WRuO4 (space group Pmmm) was studied in DFT-PBE, where its enthalpy of formation equals -1.5 eV atom⁻¹.
CuMnP (space group P4/nmm) was studied in MACE-MPA-0 (machine-learned potential), where its enthalpy of formation equals -0.2 eV atom⁻¹.